Computed values

## CdCuRbS2 (Cmme, No. 67)
r2SCAN+rVV10 results
ΔE(VB1–VB2): 0.09 eV

## InBiS2 (P2, No. 3)
DFT-HSE06 results
calculated energy band gap: 0.00 eV

## CsTlNbBr6 (C2/c)
r2SCAN+rVV10 results
niobium electric field gradient (Vzz): 12.8 ×10²¹ V/m²
EFG asymmetry parameter η at the Nb site: 0.24
abs(CQ) for Nb: 99.0 MHz
maximum niobium nuclear quadrupole resonance (NQR) frequency: 16.4 MHz

## AuTi4AsN2 (P-6m2, No. 187)
DFT-r2SCAN results
elastic constant C11: 287 GPa
elastic constant C12: 129 GPa
elastic constant C13: 132 GPa
elastic constant C33: 342 GPa
elastic constant C44: 88.5 GPa

## AlPd2Zr2 (P4/mbm, No. 127)
DFT-r2SCAN results
maximum ρλ over the transport axes: 26.0 ×10⁻¹⁶ Ω m²

## Rb2KPuBr6 (P21/c)
r2SCAN+U results
abs(m_spin) on Pu (SOC): 4.64 μB
net spin moment with SOC: 4.85 μB per formula unit

## Th3PuO8 (R-3m)
DFT-r2SCAN results
shortest Pu–O bond length: 2.35 Å
shortest Th–O bond length: 2.40 Å

## BiAu4Sb (F-43m, No. 216)
DFT-r2SCAN results
Au 5d PDOS at EF (states/eV/Au atom): 0.042
Bi 6s PDOS at EF (states/eV/Bi atom): 0.018
Bi 6p PDOS at EF (states/eV/Bi atom): 0.40
Sb 5s PDOS at EF (states/eV/Sb atom): 0.031
Sb 5p PDOS at EF (states/eV/Sb atom): 0.43

## Rh8ScY3 (R3m, No. 160)
DFT-r2SCAN results
DOS at the Fermi level: 0.50 per eV per atom

## VTiLa2O6 (P2_1/c, No. 14)
r2SCAN+U results
average electron effective mass: 2.60 m_0

## NpCrCaO6 (P-31c, No. 163)
r2SCAN+U results
electron occupation of the 3d subshell per chromium atom: 4.1
occupied Cr 3d band centre relative to the VBM: -2.44 eV
electron occupation of the 6d subshell per neptunium atom: 1.7
occupied Np 6d band centre relative to the VBM: -4.67 eV
electron occupation of the 5f subshell per neptunium atom: 3.5
occupied Np 5f band centre relative to the VBM: -3.02 eV

## C24H16Cl2Cu2N2O2 (P-1, No. 2)
r2SCAN+rVV10 shifted to the HSE06 gap results
long-wavelength refractive index: 2.04
ion-clamped dielectric constant: 4.18
refractive index at 589 nm: 2.37
zero-frequency electronic birefringence Δn(0): 0.719
birefringence (λ = 589 nm): 1.250
direct absorption edge (α = 1 μm⁻¹): 2.23 eV

## Zn8PdNi2 (Cmmm, No. 65)
DFT-r2SCAN results
electron occupation of the 3d subshell per nickel atom: 9.1
occupied Ni 3d band center relative to the Fermi level: -1.80 eV
electron occupation of the 4d subshell per palladium atom: 9.6
occupied Pd 4d band center relative to the Fermi level: -3.55 eV
electron occupation of the 3d subshell per zinc atom: 10
occupied Zn 3d band center relative to the Fermi level: -7.54 eV

## La6BO6N3 (Cmcm)
r2SCAN shifted to the HSE06 gap results
real part of the refractive index for E ∥ a at 589 nm: 2.26
refractive index along the b axis at 589 nm: 2.31
refractive index along the c axis at 589 nm: 2.29

## Sn2Pd2Mg2Ca (R-3m, No. 166)
DFT-r2SCAN results
tin electric field gradient (Vzz): -2.32 ×10²¹ V/m²
EFG asymmetry parameter η at the Sn site: 0.00

## La2GeTaN5 (Cmc2_1, No. 36)
r2SCAN shifted to the HSE06 gap results
real part of the refractive index for E ∥ a at 589 nm: 3.16
refractive index along the b axis at 589 nm: 2.91
refractive index along the c axis at 589 nm: 2.88